DFT results

According to r2SCAN, Ba₂PdP₂O₈ (space group C2/m) has an isochoric specific heat at 298 K of 0.397 J/(g K). At the r2SCAN level, ZnMgSi₂P₄ (space group I4̄) shows an isochoric specific heat at 298 K of 0.615 J/(g K). According to r2SCAN+U, PtNiBi₂O₆ (space group R3) has an isochoric specific heat at 298 K of 0.264 J/(g K). At the r2SCAN+U level, FeSeO₄F (space group P1̄) shows an isochoric specific heat at 298 K of 0.593 J/(g K). At the r2SCAN level, Ba2H3Br (space group P-3m1) shows an isochoric specific heat at 298 K of 0.289 J/(g K). According to r2SCAN+U, MoVSc₂O₆ (space group R3) has an isochoric specific heat at 298 K of 0.572 J/(g K). At the r2SCAN+rVV10 level, CdSmCsTe₃ (space group Cmcm) shows an isochoric specific heat at 298 K of 0.189 J/(g K). At the r2SCAN+U level, β-FeNaO₂ shows an isochoric specific heat at 298 K of 0.714 J/(g K).